First-principles data

An O atom (bonded to 1 In and 3 Ga at 1.92 to 2.51 Å) in InGaZnO4 in a low-density amorphous state at 4.75 g/cm³ (defect-free quenched configuration #1) was studied in LAK on r2SCAN geometries (remark: such values missed their lab check; a learned potential made the glass), where its nuclear quadrupole coupling constant C_Q of ¹⁷O equals 3.36 MHz.